Calculated properties

[r2SCAN + spin-orbit coupling] Cs2BrClF8 [Immm]: electronic band gap at the r2SCAN+SOC level = 3.83 eV
[r2SCAN+U] monoclinic BaMn2O4 [P2_1/m]: elastic stiffness constant C11 = 283 GPa, elastic stiffness constant C12 = 55.1 GPa, elastic stiffness constant C13 = 64.1 GPa, elastic stiffness constant C22 = 110 GPa, elastic stiffness constant C23 = 58.1 GPa, elastic stiffness constant C33 = 217 GPa